DFT results

[HSE06+D3] copper(III) fluoride (CuF3) (space group #12), ultrathin sheet, 1 ML: ionization potential (IP) = 11.84 eV
[HSE] Ge2PtS2Te2, neutral vacancy on the platinum sublattice in a sheet, 35-atom supercell: ionization potential (IP) = 6.12 eV